First-principles data

Within DFT-HSE06, the (001) surface of TaGaO4 (C2/m, #12) (film 19.1 angstroms in thickness) is found to have a mean nearest-neighbor separation of 1.882 Å, a geometric slab thickness excluding atomic radii of 17.54 Å and a separation of the closest pair of atoms of 1.787 Å.